First-principles data

We ran RPBE on r2SCAN+rVV10 geometries on single Ti atom on suspended pristine single-layer 1H-WSe2, 2% biaxial tension applied (remark: not checked against measurements; a trap on the path costs more to leave; assumes that the spin changes freely) and found that its Eb for penetration through the sheet, from the landing site is 0.36 eV.
We ran HSE06+rVV10 on r2SCAN+rVV10 geometries on single Zr adatom on suspended monolayer 1H (trigonal prismatic) MoS2 with one Mo site occupied by Re (remark: not checked against measurements) and found that its Eb for penetration through the sheet, from the landing site is 1.47 eV.
When a single silicon atom on an unsupported h-BN monolayer missing one boron atom is calculated with RPBE-D3(0) on r2SCAN+rVV10 geometries (remark: r2SCAN+rVV10 missed the one such barrier measured; only between two bound sites, not for getting free; leaving the opening costs more; partly strain, at r2SCAN+rVV10's lattice constant), the ΔE‡ for passage through the sheet (from the landing site) is 2.34 eV.
We ran rev-vdW-DF2 on r2SCAN+rVV10 geometries on one Si atom on free-standing graphene with a divacancy rebuilt as three pentagons and three heptagons (remark: r2SCAN+rVV10 missed the one such barrier measured; bonds of the sheet break open; partly strain, at r2SCAN+rVV10's lattice constant) and found that its ΔE‡ for passage through the sheet (from the landing site) is 3.15 eV, its relative energy ΔE at the permeation TS (vs. free atom) is 0.01 eV and its TS energy for passing through the layer relative to the pristine-layer adatom is 0.69 eV.
When GaS monolayer, free-standing, with one top-side S point vacancy and one Cs atom is calculated with r2SCAN+rVV10 (remark: not checked against measurements), the through-sheet diffusion barrier from above, starting at the landing site is 5.32 eV and the ΔE‡ for upward passage through the sheet, relative to the landing site on the lower face is 5.29 eV.
We ran r2SCAN+rVV10 on Ta adatom on freestanding h-BN monolayer with a B vacancy, biaxially stretched by 4% (remark: not checked against measurements; assumes that the spin changes freely; leaving the opening costs more) and found that its Eb for penetration through the sheet, from the landing site is 0.24 eV.
When single Re atom on freestanding 1H-NbS2 monolayer with one S vacancy in the top S layer is calculated with rev-vdW-DF2 (remark: not checked against measurements; a trap on the path costs more to leave; from below, a trap on the path costs more to leave), the through-sheet diffusion barrier from above, starting at the landing site is 1.43 eV and the ΔE‡ for upward passage through the sheet, relative to the landing site on the lower face is 0.99 eV.
When a single O atom on a pristine freestanding 1H-WSe2 monolayer is calculated with r2SCAN+rVV10 (remark: r2SCAN+rVV10 missed the one such barrier measured; a lower site may be missing; a trap on the path costs more to leave; the highest hop lies on one face, not in the crossing), the ΔE‡ for passage through the sheet (from the landing site) is 1.62 eV.